Computed values

1. Rb2CaF4 (space group I4/mmm): a search for hops corrected in HSE06 (with a learned potential, which alone relaxed some or all structures) HSE06 migration energy for three-dimensional vacancy-mediated F diffusion 0.722 eV
2. CaCuF<sub>4</sub> (space group I4/mcm, No. 140), ion: F, by: vacancy, directions: 3: a search for hops corrected in HSE06 (with a learned potential, which alone relaxed some or all structures) HSE06 migration energy for three-dimensional vacancy-mediated F diffusion 0.79 eV
3. SrNiF<sub>6</sub> (space group R-3m, No. 166): a search for hops corrected in HSE06 (with a learned potential, which alone relaxed some or all structures) (remark: here with no correction for the supercell's size) HSE06 migration energy for three-dimensional vacancy-mediated F diffusion 0.80 eV
4. LiCaAlF6 (space group P-31c): a search for hops corrected in HSE06 (with a learned potential, which alone relaxed some or all structures) (remark: here with no correction for the supercell's size) HSE06 migration energy for three-dimensional vacancy-mediated F diffusion 1.059 eV